r²SCAN-D4//ωB97X-D3(BJ) run on the gas-phase protolysis YCp3 + N2H4 → Y(NH2NH)Cp2 + CpH (remark: the same calculation in ωB97M-V missed its lab check on transition metals' reaction enthalpies) finished: ΔH_rxn at 298 K = 39.3 kJ mol⁻¹
PBE0-D3(BJ)//ωB97X-D3(BJ) run on gas-phase dissociative electron attachment e⁻ + InMe(NMe3) → In(NMe3)⁻ (as loosely held pieces) + CH3 (remark: not checked against measurements) finished: thermochemical threshold Eth(0 K) = 2.07 eV
r²SCAN+rVV10 on r²SCAN geometries run on a-SiO2 of ordinary density, built by bond switching, containing one interstitial Co atom, q = +1, cell-to-cell mean (remark: not checked against measurements; the glass is a bond-switching model) finished: energy barrier to migrate 10 Å from the most stable site = 0.83 eV
BEEF-vdW on rescaled rev-vdW-DF2 geometries run on single Nb-for-Si substitution 4.5 Å deep in the Mo/Si-terminated (110) slab of tetragonal MoSi2 (remark: the same calculation in rev-vdW-DF2 missed its lab check on pure metals) finished: E_f(Nb_Si) with respect to solid Nb and Si = 2.31 eV
HSE06 on r²SCAN geometries run on indium gallium oxide (amorphous, 3 In per 1 Ga), In atom (bonded to 6 O at 2.08 to 2.31 Å), defect-free, melt-quenched sample 5 (remark: such values missed their lab check, which had only other elements; a learned potential made the glass) finished: ¹¹⁵In NQCC (C_Q) = -120 MHz
harmonic transition-state theory on rev-vdW-DF2 run on SiH4(a) → SiH3(a) + H(a) on Si-terminated TaSi2(10-12) predosed to a coverage of 6.5 I atoms/nm², lateral cell area: 1.53 nm² (remark: this method missed its lab check on clean surfaces' barriers; the surface itself rearranges; an adsorbed state may be short-lived; the barrier may be far too high, as the path may not begin at the reactant's lowest pose; the layer rearranges into a higher form than its reference, and a lower one may exist; the search may have missed a lower arrangement of the layer; getting through the layer probably has a higher barrier) finished: log10 of the forward rate coefficient in s⁻¹ at 200 °C = -0.5, log10 of the forward rate coefficient in s⁻¹ at 300 °C = 1.3, log10 of the forward rate coefficient in s⁻¹ at 400 °C = 2.6
ωB97M-V/SMD//B3LYP-D4 with 12 explicit outer waters run on [TaO(C6H4NO2)(OH)3]⁻ in aqueous solution, octahedral, singlet, ligand bound by 1 carboxyl O and 1 ring N; ligand, in any protonation state: picolinate finished: net IAO charge on the outer-sphere waters = -0.26 e
DFT-HSE06 run on oxygen interstitial (O_i) in amorphous In-Zn oxide with In:Zn = 1:3, EF − E_CBM = 0, Δμ = 0 with respect to ½O2 (remark: a learned potential made the glass; not checked against measurements, and a related check on crystals missed) finished: σ(E_f) over sites, q = -2 = 0.22 eV
r²SCAN+rVV10 run on fluorinated bixbyite In2O3(111) (F: 10.1 nm⁻²), etch step *InF3 + HF(g) → *InF3-F + H (on 1 O) (HF splitting its H-F bond), at a site with one In that starts bonded to O at 2.09, O at 2.17, O at 2.29, F at 2.11, F at 2.16 and F at 2.24 Å, 1.78 nm² cell (remark: one edge is a state of the slab's back; the surface has many forms, and lower ones may exist) finished: E_HOMO (slab, before reaction, vs. vacuum) = -7.67 eV, E_LUMO (slab, before reaction, vs. vacuum) = -6.16 eV
PBE0-D3(BJ)//ωB97X-D3(BJ) run on gaseous CoCp(CO)(OH2), name: aqua(carbonyl)(cyclopentadienyl)cobalt (remark: not checked against measurements; a ground state's spin is unsure) finished: first vertical ionization energy = 6.76 eV, first adiabatic ionization energy = 6.24 eV, adiabatic electron affinity (AEA) with the anion as a loose complex of fragments = 0.99 eV
r²SCAN+rVV10 run on polar orthorhombic (Pca21) Hf0.5Zr0.5O2 with Ba on 6.25% of the cation sites and compensating vacancies on 3.12% of the O sites, epitaxial constraint: polar phase (111), biaxial strain +2%, orientation of lowest energy for this phase, 1 SQS, Hf15Zr15Ba2O62 (remark: not checked against measurements; the best-oriented polar phase is strongly distorted) finished: shortest pseudocubic lattice parameter = 5.084 Å, median of the three pseudocubic lattice parameters = 5.158 Å, longest edge of the pseudocubic cell = 5.291 Å
PBE0-D3(BJ) on r²SCAN+rVV10 geometries run on amorphous Zn2SiO4, reaction Si-O + CH3OH → Si-OCH3 + H-O of one molecule with one Si-O bond, at one 1.66 Å bond picked as typical, with the attacked Si bonded to 4 O, and the leaving O to 2 Si and 1 Zn at angles of 120° and 121° to the bond (remark: the same calculation in r2SCAN+rVV10 missed its lab check on reaction energies; a learned potential made the glass; other bonds change too; the search is unsure in glasses with a metal; includes a lasting rearrangement of the glass) finished: ΔE_rxn (vs. free molecule + empty glass, negative = favourable) = 2.31 eV
DFT-r2SCAN run on 4H-SiC in P6_3mc, hexagonal, Ge_Si-V_C, 4H polytype, charge -2, on the C site with 4 Si at 1.89 Å and the Si site with 4 C at 1.89 to 1.90 Å, atom: Ge with 3 C at 2.00 to 2.04 Å and 1 Si at 2.55 Å, part of the defect finished: ground-state partial charge on germanium from Bader analysis = 0.74 e
PBE0-D3(BJ)//ωB97X-D3(BJ) run on the gas-phase dissociative electron attachment e⁻ + Rh(iPr-amd)(C2H4) → Rh(C2H4) + iPr-amd⁻, iPr-amd: N,N'-diisopropylacetamidinato (remark: not checked against measurements) finished: thermochemical threshold Eth(0 K) = 1.33 eV
DFT-r2SCAN run on Cl substituted for Co at the Σ3 (112)[1-10] STGB in cubic fluorite-type CoSi2, replacing the least crowded cobalt atom, one solute atom for every 1.04 nm² (remark: not checked against measurements) finished: bulk-to-segregation-site energy difference for the solute, substitutional in bulk CoSi2 as reference (negative = exothermic segregation) = -0.07 eV
rev-vdW-DF2 run on unmodified tantalum (110), ordered monolayer of the thiol C11H25NS (R-SH → RS* + ½ H2, R = 11-aminoundecyl), molecular coverage 4.35 nm⁻², 1 per periodic cell (remark: this kind of calculation missed its lab check; such tilts were far too large) finished: chain tilt angle from the surface normal = 37 degrees
DFT-r2SCAN run on Al2Lu in Fd-3m, cubic, one added atom of lutetium, in an Al site, the original Al pushed off it finished: defect relaxation volume (192-site supercell) = 42.0 Å^3, nearest defect atom–Al distance = 2.85 Å
r²SCAN ΔSCF on r²SCAN+rVV10 geometries run on amorphous HfO2 surface with OH at an areal density of 6.7 nm⁻², surface Hf atom (bonded to 7 O, and to Si of the adsorbate; 3.3 Å below the adsorbate-free surface's top heavy atom) beside intact adsorbed SiH2, adsorbate coverage of 0.84 per nm² (remark: its lab check passed, but had no case like this; one small patch, and a learned potential made the glass; at best metastable, as a reacted form is lower; a bond of the surface opens; less sure for a transition metal in a compound) finished: Hf 4f7/2 core-level shift with respect to the substrate line = -0.57 eV, initial-state part of BE(Hf 4f7/2) − BE(substrate Hf 4f7/2) = -0.26 eV, Hf 4f7/2 XPS shift due to final-state effects, measured from the substrate's own peak = -0.31 eV
transition-state theory with Eckart tunneling on r²SCAN-D4//ωB97X-D3(BJ) run on gas-phase reaction Ru(C2H5)Cp(CO)2 + Si(O)(OSiH3)2 → Ru(OSi(OSiH3)2(CH2CH3))Cp(CO)2, second reactant: a molecular model of a silanone, which is an Si=O; surface modeled: silica (remark: not checked against measurements; overstated, as the saddle lies below the reactants) finished: log10 of the high-pressure-limit rate constant (cm³ molecule⁻¹ s⁻¹) at 100 °C = -18.0, log10 of the high-pressure-limit rate constant (cm³ molecule⁻¹ s⁻¹) at 200 °C = -17.7, log10 of the high-pressure-limit rate constant (cm³ molecule⁻¹ s⁻¹) at 300 °C = -17.5, log10 of the high-pressure-limit rate constant (cm³ molecule⁻¹ s⁻¹) at 400 °C = -17.3
CCSD(T) with measured sublimation enthalpies run on Ir(CH2CHCH2)(CO)3(g) + 6 H2O(g) → Ir(s) + 3 CO2(g) + 3 CO(g) + 17/2 H2(g) finished: ΔHr at 298 K = 3.55 eV
DFT-r2SCAN run on Cu3Sn in Pmmn, orthorhombic, D0a, axes ordered b < c < a, [100] tension with all other stress components relaxed to zero finished: σ_true at 10.6% tensile strain = 5.78 GPa, σ_true at 11.2% tensile strain = 5.52 GPa, σ_true at 12.5% tensile strain = 5.23 GPa
DFT-PBEsol run on isolated Si adatom on W(211) finished: d_min(adatom–W) at the lowest-energy adsorption site = 2.51 Å, height h at the preferred adsorption site, above the top atom of the clean surface = 1.06 Å, Bader charge at the most stable site = -0.34 e, magnitude of the adatom's Hirshfeld magnetic moment (spin only) at the lowest-energy site = 0.00 μ_B
DFT-r2SCAN run on ZrSi2 in Cmcm, orthorhombic, bound P–vacancy pair, with the vacancy on the Si site,, lowest-energy Si site, P coordinated by 2 Si and 6 Zr, vacancy formation energy included, P from PH3 with H2 released, Si referenced to the pure element (remark: not checked against measurements) finished: solution energy without ZPE correction = -0.08 eV, ZPE-corrected solution energy = -0.27 eV
harmonic transition-state theory on r²SCAN+rVV10//rev-vdW-DF2 run on reaction Rh(cyclo[CCH2CH2CHCHCH2CH2CH])(EtCp)* → Rh(EtCp)* + cyclo[CCH2CH2CHCHCH2CH2CH]* on Rh(100) (remark: the same calculation in rev-vdW-DF2 missed its lab check on barriers; an adsorbate's ring lies on the surface, and has nearly left its metal; a much lower path may exist; DFT didn't follow the whole path; the saddle is mainly another motion than the bond's breaking) finished: log10 of the forward rate coefficient in s⁻¹ at 200 °C = -5.1, log10 of the forward rate coefficient in s⁻¹ at 300 °C = -1.9, log10 of the forward rate coefficient in s⁻¹ at 400 °C = 0.4
DFT-r2SCAN run on Ge substituting for Al at the (112)[1-10] symmetric tilt grain boundary in θ-CuAl2, one solute atom per 0.83 nm² (remark: not checked against measurements) finished: segregation energy at the most stable site, relative to a substitutional site in bulk CuAl2 (negative = favorable segregation) = -0.04 eV
r²SCAN+rVV10//rev-vdW-DF2 run on reaction Al(Me-amd)(C2H5)2* → Al(Me-amd)(C2H5)* + C2H5* on Al-terminated Ni2Al3(10-11), Me-amd: N,N'-dimethylacetamidinate (remark: the same calculation in rev-vdW-DF2 missed its lab check; further bonds break past the saddle) finished: energy barrier for the surface reaction from the adsorbed initial state = 0.75 eV, ETS − E(gas-phase reactant) = -1.70 eV
DFT-r2SCAN run on cuprite Cu2O, point defect Zn_Cu, net charge -1 e (remark: such values missed their lab check) finished: O 1s ΔBE (initial state, defective minus perfect crystal, 2-atom average at 2.0 Å from the defect center) = -0.78 eV, O 1s ΔBE (initial state, defective minus perfect crystal, 2-atom average at 3.2 Å from the defect center) = -0.58 eV, initial-state O 1s BE shift vs. pristine bulk (one atom, 3.4 Å from defect center) = -0.45 eV
r²SCAN+rVV10 run on trimethyl gallium adsorbed on the bare (110) facet of RuO2, not dissociated, surface concentration 0.85E14 cm-2 (remark: the slab's magnetism is unchecked; the slab's magnetism is probably much exaggerated; at best metastable, as a reacted form is lower in r2SCAN+rVV10) finished: deformation energy of the surface = 0.38 eV, deformation energy of the adsorbate = 1.40 eV, interaction energy (E_int) of the distorted fragments, adsorbate and surface = -3.52 eV, adsorption energy contribution from nonlocal vdW correlation = -0.61 eV
DFT-r2SCAN run on IrAl in Pm-3m, cubic, point defect Li_Ir (remark: not checked against measurements; the ideal crystal is unstable in this method; may not be converged with the cell's size) finished: dissolution energy of Li with elemental bulk Li and Ir as reference states = 0.57 eV
r²SCAN+rVV10 run on amorphous Si3N4 with 4.3 NH2 and 4.3 NH per nm², etch step (*N)2SiF2 + HF(g) → (*N)SiF3 + *NH (HF breaking the Si-N back bond, with a neighbouring group of the surface as the proton's relay; once the site has reacted with 1 HF), at the Si that starts bonded to F at 1.59, F at 1.61, N at 1.73 and N at 1.75 Å, whose 1.73 Å bond breaks, 1.16 nm² cell (remark: not checked against measurements; one patch of a glass that a learned potential made; one site of one small amorphous model; other bonds change too; the surface is metastable, as it has a lower form) finished: reaction energy at the most favourable site found (product relative to separated reactants) = -1.43 eV
r²SCAN+rVV10 run on InP (110) surface, bare before adsorption, with 8.2 × 10¹⁴ Br atoms/cm² adsorbed, A = 1.47 nm² per surface cell (remark: a rebuilt layer, which a real surface needn't reach; this method missed its lab check on level shifts) finished: HOMO level of the slab's upper half relative to vacuum = -6.78 eV, lowest unoccupied state in the upper half of the slab, referenced to the vacuum level = -5.48 eV
DFT-HSE06 run on cubic GaP, point defect Ni_Ga, spin-polarized, total moment 3 μB at charge state 0 and 2 μB at charge state -1 (remark: such energies were too low in their lab check) finished: vertical emission energy for radiative capture of an electron by the defect in charge state 0 = 1.74 eV, optical ionization energy (vertical) for electron detrapping from charge -1 = 2.09 eV, classical (Franck-Condon) emission energy for radiative hole capture at charge -1 = 0.17 eV, vertical absorption energy for exciting a valence band electron to the defect at charge 0 = 0.52 eV